Computed values

With rVV10, we obtain for H substituting for O (2-fold site) in KN2O2SF5 (P21/m) (1 in 8) a net spin magnetization integrated over the cell of 1 Bohr magnetons and a highest spin moment of any atom of 0.281 Bohr magnetons.